Computed values

atomic I adsorbed on Al-terminated θ-CuAl2(001) precovered with 6.8 CH3 per nm² (1.46 nm² surface supercell) was studied in rev-vdW-DF2 (remark: the surface itself rearranges; the layer rearranges into a higher form than its reference, and a lower one may exist), where its shortest adsorbate-to-substrate I–Al bond distance equals 2.78 Å.